First-principles data

Task: estimate the HSE06 hybrid DFT result for a P-for-O substitution (site 2 of 2) in rhombohedral InScO₃ [R3] (substitution level 1/24) (remark: doubtful: the cell isn't fully relaxed).
Answer: calculated largest gap near EF 1.532 eV, calculated HOMO-LUMO gap 1.532 eV, total spin magnetic moment of the cell 1 Bohr magnetons and max. atomic spin moment ms 0.445 Bohr magnetons

Q: What does DFT (PBEsol) give for orthorhombic InScYN₃ (0 1 0) [Pmmn] (11.8 Å thick film)?
A: The surface energy σ is 0.98 J/m2.